At the HISS level, a film, in (100) orientation, of CsCdAs (about 9 Å thick (on the ordered crystal's own axes), with Sb for the outermost As) shows a computed band gap of 1.03 eV.
At the PBEsol level, SmScO3 [Pnma] shows a largest spin moment on one atom of 4.929 μB.
At the r2SCAN level, Nb substituting for Zr (4-fold site) in Zr5Ni4Al [P4/m] (1 in 15) shows a lattice constant a of 7.145 Å, a lattice constant c of 3.299 Å, a mean distance from the doped site to its 4 nearest neighbours of 2.737 Å and a change in volume per atom of -0.963 %.
At the PBEsol level, the (100) surface of Fr2TaOCl5 [I4mm] (3.5 Å film) shows a surface energy of 0.11 J/m².
At the LDA level, MnAsSe2S2 [P-1] (remark: doubtful: it includes the strain energy of another functional's geometry) shows an energy of formation of -0.34 eV per atom.
At the EAM (force field) level, ZrNi5Pt3 [Imm2] shows a transverse speed of sound in a polycrystal of 1.955 km/s and an elastic Debye temperature of 278.4 K.
According to r2SCAN, a Li_{Zn} center (site 3 of 3) in MgZn3S3Te [Pm] (8.33% Li) (remark: doubtful) has a net spin moment of the cell of 0.333 μB and a largest spin moment on one atom of 0.067 μB.
At the LDA level, WNi7 [P-6m2] shows a density of states within about 0.4 eV of the Fermi level of 1.263 states/eV per atom.
According to HSE06, LuCuIn [P-62m] has a computed band gap of 0.00 eV.
According to MACE-MPA-0 (machine-learned potential), the (101) surface of AuAlS2 [P42/m] (8.3 Å film) has a surface energy of 0.31 J/m².
At the PBEsol level, Y2Sc4P2As3Sb [Cm] shows a volume of 21.3 Å³ per atom.
At the r2SCAN level, Pt5Ge2 [C2/c] shows a lattice constant a of 10.88 Å, a lattice constant b of 5.609 Å, a lattice constant c of 7.489 Å, a density of 16.40 g/cm³, a mean distance to the nearest neighbour of 2.466 Å and a β of the conventional cell of 96.52 °.
At the HISS level, Sc2TiPt9 [P4/mmm] shows a density of states within about 0.4 eV of the Fermi level of 0.403 states/eV per atom.
According to HSE06, the (001) surface plane of WCr [P4/nmm] (18.0 Å film) has a work function of 4.35 eV.
At the PBE0 level, Ag3MnP2O8 [P-1] shows a computed widest gap near the Fermi level of 3.636 eV, a computed gap between filled and empty levels of 3.636 eV and a largest spin moment on one atom of 3.489 μB.
At the PET-MAD-S 1.6 (machine-learned potential) level, YLu7C3N [Cm] shows a volume of 20.7 Å³ per atom.
According to HSE06, the (10-10) surface plane of Ni2Cu7 [P-31m] (3.7 Å film) (remark: doubtful: it includes the strain energy of another functional's geometry) has a surface energy of 1.41 J/m².
At the r2SCAN level, Hf4Rh3Zn [I4/mmm] shows a density of states within about 0.4 eV of the Fermi level of 0.630 states/eV per atom.
According to r²SCAN-L, Si substituting for Al in SrGa3Al4 [P4/mmm] (1 in 16) (remark: doubtful: it includes the strain energy of another functional's geometry) has a substitution energy of 0.72 eV.
At the TPSS level, the (010) surface of Al3PAs2 [Cmc21] (10.3 Å film) shows an electron affinity of 3.77 eV.
According to MACE-MPA-0 (machine-learned potential), ZnCdSnGeAs4 [P1] has a transverse speed of sound in a polycrystal of 1.940 km/s and an elastic Debye temperature of 217.8 K.
At the HSE06 level, nickel oxalate [P21/c] (remark: not the ground state) shows a computed widest gap near the Fermi level of 4.539 eV, a computed gap between filled and empty levels of 4.539 eV and a largest spin moment on one atom of 1.764 μB.
According to HSE12, a film, in (110) orientation, of iron tetraphosphide (about 9 Å thick) has an electron affinity of 4.10 eV.
According to PBEsol, Sc2BiSbS4 [C2] has a density of states within about 0.4 eV of the Fermi level of 0.163 states/eV per atom and a highest zone-centre vibration of the computed cell of 361.3 cm⁻¹.
According to MACE-MPA-0 (machine-learned potential), ScCo2ZnGe2 [P-3m1] (remark: without LO-TO splitting) has a top optical phonon of 230 cm⁻¹.
At the r2SCAN level, a neutral V_{Zr} center (next to 3 C and 3 N) in Hf3Zr2C2N3 [Cm] (30-atom cell, from the pure elements) shows a defect formation energy of 4.99 eV.
According to LDA, the (001) surface plane of Cu2Ge [P4/nmm] (11.9 Å film) (remark: doubtful: it includes the strain energy of another functional's geometry) has a surface energy of 1.12 J/m².
At the LDA level, an In_{Sn} center (site 1 of 2) in Ni8AgCu4Sn3 [Pmmm] (1 in 6) (remark: doubtful: it includes the strain energy of another functional's geometry) shows a substitution energy of -0.03 eV.
According to LDA, C substituting for N (site 2 of 6) in Ga2AlN3 [P3m1] (16.7% C) (remark: doubtful) has a net spin moment of the cell of 0.210 μB and a largest spin moment on one atom of 0.062 μB.
At the PBEsol level, a film, in (0001) orientation, of VCo3 (about 14 Å thick, with Ni for the outermost Co) shows a computed band gap of 0.00 eV.
According to HSE06, the (010) surface of IrIn2BiO8 [Cmmm] (6.9 Å film) (remark: not the ground state) has a surface energy of 0.46 J/m².
According to r2SCAN, LaPdHg [P-62m] has a computed band gap of 0.00 eV.